[r2SCAN] Sc4GeN3 (space group P6_3/mmc), Va_N (q = 0) center: net moment change per monovacancy (ΔM_vac) = 0.00 μB
[r2SCAN] TaGeSi (space group P3_212), (2-1-11) surface plane: work function = 4.4 eV
[r2SCAN] LaPdSb2 (space group P4/nmm), (103) surface plane: work function = 4.0 eV
[the study of a defect (r2SCAN, against HSE06's band edges)] Sr6CaSn(BO3)6 (space group R-3), Mg_i center: ΔEf of the defect at midgap under optimal growth conditions for its formation = 3.07 eV, interstitial formation energy at mid-gap (elemental reference) = -0.21 eV
[PBEsol] Bi2Os2O7 (space group Fd-3m): formation enthalpy = -1.1 eV/atom
[r2SCAN+rVV10] MgCdZn2Te4 (space group I-4), Va_Cd (q = 0) center, Cd-rich: E_form = 3.0 eV
[derived from a search for surface states (r2SCAN)] monoclinic hafnia (space group P2_1/c): semilocal Eg(surface)/Eg(bulk) = 91 %
[r2SCAN] Ni2ZnSi2 (space group P-3m1): volume = 12 Å3/atom
[r2SCAN] BaTeO3 (space group P21/m), (001) surface: ionisation energy = 5.3 eV
[an optimally tuned hybrid (PBE-based, with a spin-orbit correction)] perovskite lanthanum tungsten nitride: calculated Eg,dir − Eg,fund (OT hybrid functional) = 0.24 eV
[r2SCAN] Mg11Cd4ZnTe16 (space group I-42m), (312) surface: surface energy σ = 0.5 J/m2
[r2SCAN] Gd2Te4O11 (space group C2/c): bulk modulus = 59 GPa
[r2SCAN] PtAs (space group P-3m1), interstitial O: relaxation volume Ω_rel of an interstitial oxygen atom = 15.5 Å3, change in the cell's net magnetic moment due to a single oxygen interstitial = 0.00 μB
[HSE06] Cd4TeS3 (space group R3m): calculated smallest direct band-gap energy Eg,dir = 0.67 eV
[RPA, on RPBE's structures] Cu3Ga (space group P6_3/mmc), (0001) surface plane (remark: relaxed again to a volume 9% larger than its try's): adsorption energy of CO in the random phase approximation = -0.19 eV
[DD-r2SCANH with spin-orbit coupling] calciotantite (CaTa4O11): energy by which the lowest direct gap exceeds the band gap with the DD-r2SCANH functional = 0.16 eV
[r2SCANh] BiCu16Ga15Te16S16 (space group P1): ρ_calc = 5.47 g/cm^3, energy above the lowest-energy combination of other phases = 55 meV/atom
[r2SCAN+U] Ga4Cr2O9 (space group P-3c1): largest local moment = 2.42 μB, spontaneous magnetization = 0.00 T, ferromagnetic stabilization energy relative to the lowest competing magnetic order = -19.8 meV per magnetic atom
[r2SCAN] Ni2ZnP (space group Pnma), (210) surface plane, spin-restricted: surface energy σ = 1.4 J/m2
[r2SCAN+rVV10] Fe3Ni2N (space group P4_132), (211) surface plane: work function = 4.4 eV
[r2SCAN+U] Rb6Co2O7 (space group P21/c): volume = 20 Å3/atom
[HSE06] US2O9 (space group P-1): calculated smallest direct band-gap energy Eg,dir = 4.77 eV
[r2SCAN] Zn2GeSiN4 (space group Pmn2_1): G-modulus = 111 GPa, tensile modulus = 282 GPa
[r2SCAN] Zr3TiO (space group Pm-3m), (100) surface plane: E_ads(F) from r2SCAN = -2.845 eV
[r2SCAN+rVV10] Ti2VIn (space group P4/mmm), face: (1 0 2): A({102})/A_total from the Wulff construction = 6 %
[a search for other structures (r2SCAN, from learned potentials' guesses)] V6CrSi (space group Pm-3): energy above this phase of the most stable alternative polymorph from a structure search = -7 meV/atom
[DD-r2SCANH with spin-orbit coupling] HgIn2Se3 (space group C2/m): energy by which the lowest direct gap exceeds the band gap with the DD-r2SCANH functional = 0.09 eV
[an optimally tuned hybrid (PBE-based, with a spin-orbit correction)] clinopyroxene CaZnGe2O6: calculated Eg,dir − Eg,fund (OT hybrid functional) = 0.16 eV
[HSE06] CuGaTeS (space group Cc): total magnetic moment per atom = 0.0 μB per atom
[r2SCAN] Sc16PtCu32Ga15 (space group Im-3m): volume = 14 Å3/atom
[r2SCAN] Tl2Cu2SnS4 (space group Ibam), (001) surface plane: ionisation energy = 3.8 eV
[r2SCAN] Sc2Co5B4 (space group Pbam), (100) surface plane: surface energy σ = 2.2 J/m2